Simulation summary

compound & system & method & remark & result \\
\hline
amorphous InGaZnO4 of low density (5.53 g/cm³) & O atom (bonded to 3 In; 2.79 Å from the defect) at interstitial H (charge -1; as H on metal; nearest metals Zn at 1.6 Å, Ga at 2.0 Å, Zn at 3.0 Å, Zn at 3.1 Å and In at 3.2 Å) & HSE06 on r2SCAN geometries & such values missed their lab check; a learned potential made the glass; usually not the lowest form at this charge & quadrupole coupling C_Q of ¹⁷O 3.33 MHz \\
OH- and H-passivated Si(100)-2×1 (one of each per dimer, OH lining one side of the row and H the other) & O atom (bonded to 2 Si of the surface) of reacted N2O (split into N2 (with no bond to the surface) and O (on Si)), coverage 0.85 per nm² & r2SCAN+rVV10 & other products may be lower & shortest bond length O-Si (to the surface) 1.65 Å; longest bond length O-Si (to the surface) 1.66 Å; height above the adsorbate-free surface's top heavy atom -0.9 Å \\